the gas-phase ion-pair formation e⁻ + SiF(NH2) → Si(NH2)⁺ + F⁻ + e⁻ | ωB97M-V//ωB97X-D3(BJ) (remark: not checked against measurements) | 0 K thermochemical threshold energy 9.69 eV
the gas-phase dissociative ionization e⁻ + TiF4(NH3) → TiF3(NH3) + F⁺ + 2 e⁻ | ωB97M-V//ωB97X-D3(BJ) (remark: not checked against measurements) | 0 K thermochemical threshold energy 22.73 eV
gas-phase dissociative ionization e⁻ + GaMe2(OH2) → GaMe2 + H2O⁺ + 2 e⁻ | CCSD(T)//ωB97X-D3(BJ) (remark: not checked against measurements) | 0 K thermochemical threshold energy 12.84 eV
gas-phase dissociative electron attachment e⁻ + 1-C4H8 → CH3CHCHCH2⁻ + H, parent molecule: 1-butene | B2GP-PLYP-D3(BJ)//ωB97X-D3(BJ) (remark: not checked against measurements) | 0 K thermochemical threshold energy 3.05 eV